compound	symmetry	method	remark	net magnetic moment μ [μ_B/atom]
YMo₃O₁₁	P2₁	r2SCAN+U	the magnetic order is undecided	0.1
Ta₂B₂C	R3̄m	DFT-r2SCAN	-	0.0